Computed values

Q: What does HSE06 give for Ru2RhAl3 [Cmmm]?
A: The volume is 13.1 Å³ per atom.

Task: estimate the WC result for PbF3 [Fm-3m].
Answer: formation energy -2.09 eV per atom

Q: What does r2SCAN give for ordered Hg$_{0.8}$Zn$_{0.2}$Se$_{0.8}$Te$_{0.2}$ [No. 44]?
A: The theoretical band gap is 0.00 eV.

Task: estimate the SevenNet-0 (machine-learned potential) result for GaRbC$_2$O$_6$ [No. 148].
Answer: bulk modulus 45 GPa

Task: estimate the HSE06 result for MoSi2-type AlCr$_2$ (uniaxial ε_[100] = +2%, ε$_⊥$ = 0).
Answer: theoretical band gap 0.00 eV

Q: What does r2SCAN give for KBiS2 [P-3m1]?
A: The formation energy is -0.90 eV per atom.

Q: What does PBEsol give for ScInCu$_2$O$_4$ (scandium indium copper oxide) [No. 187] (2:2 superlattice)?
A: The density is 5.546 g/cm³, the mean distance to the nearest neighbour is 1.901 Å, the lattice constant a is 3.256 Å, the lattice constant c is 22.89 Å, the mean distance from Sc to its 6 nearest neighbours is 2.125 Å and the mean distance from In to its 6 nearest neighbours is 2.172 Å.

Q: What does SCAN+rVV10 give for WMo2Se2Te4 [P3m1] (-2% biaxial strain in the (0001) plane)?
A: The theoretical smallest direct gap is 0.894 eV.